Simulation summary

Al₃B₂NAs₄ in R3m, No. 160, on the lattice of Ga3B2NAs4 / r²SCAN+SOC / mean density of states in a window of roughly ±0.2 eV centred on EF: 0.026 states/eV per atom
BaCuGe3 in I4mm / HSE12 / mean density of states in a window of roughly ±0.2 eV centred on EF: 0.153 states/eV per atom
Ta₃Cr₂MoCo₃Pt₃ in P-1, No. 2 / DFT-PBEsol / magnetic moment per atom: 0.14 Bohr magnetons per atom
CsZnInBr₄Cl₂ in C2, No. 5 / DFT-r2SCAN / V/N: 35.3 Å3/atom
In4PBi2Sb in P-4m2 / DFT-HSE06 / theoretical Eg: 0.00 eV
Hf-Nb-Ru compound Hf₃Nb₅Ru₄ in I4/mmm, No. 139, -2% uniaxial strain along [001] / DFT-HSE06 / mean density of states in a window of roughly ±0.4 eV centred on EF: 0.456 states/eV per atom
W-Mo compound WMo₃ in Immm, No. 71 / DFT-HSE06 / mean density of states in a window of roughly ±0.4 eV centred on EF: 0.432 states/eV per atom / highest zone-center phonon frequency of the computed cell: 283.1 1/cm
BaZn2P2 in Fmmm / r²SCAN+SOC / mean density of states in a window of roughly ±0.4 eV centred on EF: 0.310 states/eV per atom
Cs₄ZnAsP in R3m, No. 160 / DFT (LDA) / longitudinal acoustic velocity (polycrystalline average): 2.510 km s⁻¹ / isotropic aggregate VS: 1.270 km s⁻¹ / Debye temperature (elastic): 123.7 K
chalcopyrite CuInS2 in I-42d / PBEsol0 / theoretical minimum direct energy gap: 1.780 eV [experiment: band gap = 1.5 eV (chalcopyrite, 298 K)]
InAuNiSn in P3m1 / r²SCAN+rVV10 / mean density of states in a window of roughly ±0.2 eV centred on EF: 0.474 states/eV per atom / average Fermi velocity: 8.012 10⁵ m/s
silver indium bismuth chloride (Ag₂InBiCl₆) in R3, No. 146 / DFT-PBEsol (remark: without LO-TO splitting) / ω_max(Γ): 248 1/cm
r-boron nitride in R3m, No. 160, +1% uniaxial strain along [11-20] / rev-vdW-DF2 / strain energy Es: 2.247 meV atom⁻¹ / σ_uniaxial (tensile > 0): 8.180 GPa
calcium orthovanadate (Ca₃V₂O₈) in C2/m, No. 12 / DFT-HSE06 / V/N: 13.1 Å3/atom
strontium copper oxide (SrCu₂O₂) in I4₁/amd, No. 141, +1.6% uniaxial strain along [110], other dimensions held / r²SCAN+D4 (remark: without LO-TO splitting) / ω_max(Γ): 606 1/cm
yttrium niobium silicide (YNbSi) in P4/nmm, No. 129 / HISS / lowest q = 0 optical phonon frequency ν_opt (minus sign if imaginary): 130.4 1/cm